Calculated properties

GGA-PBEsol gives a (110)-oriented film of Y₂RuCo (ca. 7 Å thick, outermost cobalt exchanged for platinum) a net magnetization of 0.06 μB per atom.
GGA-PBEsol predicts that the Ge(Mo) defect in zinc molybdenum oxide (space group No. 13) (1 out of 4) has an energy of substitution of 5.46 eV.
r²SCAN predicts that the (010) facet of Cu₂SiSeTe₂ (space group No. 36) (7.0 Å thick) has a surface energy of 0.15 J/m^2.
r²SCAN predicts that the (100) facet of TiNi₅Cu₂ (space group No. 139) (3.6 Å thick) has an average nearest-neighbour interatomic distance of 2.377 Å, a slab thickness between the outermost nuclei of 1.953 Å and a shortest interatomic distance d_min of 2.357 Å.
HSE predicts that the (100) facet of TiNbSi₄ (space group No. 12) (13.6 Å thick) has a calculated band gap Eg of 0.00 eV.
r²SCAN predicts that the Vac(O)⁰ defect (site 3 of 3) in Li₂MnTeO₆ (space group No. 5) (pure-element reservoirs, 30-atom supercell) has an energy of formation of 2.49 eV.
MS-B86bl gives the (11-20) surface of Ti3WAl2C2 (space group P3m1) (7.5 Å film) (remark: doubtful: it includes the strain energy of another functional's geometry) a surface energy of 2.63 J/m^2.
DFT-LDA gives a neutral Ga vacancy in Mg2Ga2S5 (space group P-3m1) (36-atom cell, from the pure elements) (remark: doubtful: it includes the strain energy of another functional's geometry) an energy of formation of 5.27 eV.
r²SCAN gives Ti₃Ir₃Si₂Ge (space group No. 174) a ρ_calc of 10.65 g/cc, an average nearest-neighbour interatomic distance of 2.492 Å, a unit cell dimension a of 6.346 Å, a lattice parameter c of 3.795 Å, a mean interatomic distance between germanium and its 9 nearest neighbouring atoms of 2.632 Å and a mean interatomic distance between silicon and its 9 nearest neighbouring atoms of 2.552 Å.
GGA-PBEsol predicts that the Sb(Sc)⁰ defect in Sc₂CrSbO₈ (space group No. 65) (pure-element reservoirs, 24-atom supercell) has an energy of formation of 4.29 eV.
HSE gives the Vac(Ge)⁰ defect (next to 1 Ge and 4 Ru) in Ca₂Ru₃CoGe₄ (space group No. 115) (pure-element reservoirs, 30-atom supercell) (remark: doubtful: it includes the strain energy of another functional's geometry) an energy of formation of 3.73 eV.
SevenNet-0 (machine-learned potential) gives Sc₃Al₅Ir₄Co₂Ni₂ (space group No. 6) a Debye temperature from elastic constants of 274.9 K.
PET-OMat-S (machine-learned potential) predicts that ZrNbVGe₆ (space group No. 3) has a formation energy of -0.33 eV atom⁻¹.
HSE gives the (112̄0) facet of Nb₄AlC₂As (space group No. 187) (4.8 Å thick) (remark: doubtful: it includes the strain energy of another functional's geometry) a surface energy of 2.50 J/m^2.
PET-OMat-S (machine-learned potential) predicts that the (112̄0) facet of YScCSe (space group No. 186) (7.2 Å thick) has a surface energy of 1.15 J/m^2.
HSE predicts that the (112̄0) facet of RbLi₂BiCl₆ (space group No. 148) (9.9 Å thick) (remark: doubtful: the cell's symmetry or starting geometry may have kept it from a lower structure) has an ionization potential (IP) of 7.76 eV.
r²SCAN gives the Vac(N)⁰ defect in Zn₄P₆N₁₂Se (space group No. 217) (pure-element reservoirs, 46-atom supercell) an energy of formation of 4.02 eV.
r²SCAN gives the (100) facet of YPd₂Sn₂ (space group No. 129) (6.6 Å thick) a surface energy of 1.06 J/m^2.
r²SCAN gives VPd₃Cu₂ (space group No. 123) a mean atomic volume of 13.5 Å3/atom.
r2SCAN+D3(BJ) predicts that substitutional vanadium on the ruthenium site in orthorhombic ruthenium diboride (1 out of 8) has a density of states within about 0.4 eV of the Fermi energy of 0.187 states/eV per atom.
GGA-PBEsol predicts that Ni₃Pd₃InSn (space group No. 6) has a mean atomic volume of 14.2 Å3/atom.
HSE gives the (100) surface of SrCo2GeN (space group Cmcm) (3.9 Å film) a calculated band gap Eg of 0.00 eV.
r²SCAN predicts that the (112̄0) facet of HfTaCN (space group No. 166) (4.8 Å thick) (remark: doubtful) has a density of states within about 0.2 eV of the Fermi energy of 0.495 states/eV per atom.
optB86b-vdW predicts that the Li(Sb)⁰ defect in NaLi₂Sb (space group No. 225) (32-site supercell) (remark: doubtful: the moment doesn't fit the electron count, so bands are partly filled on this k-mesh) has a total spin moment per cell of 0.817 μB and a largest single-site spin moment (m_max) of 0.044 μB.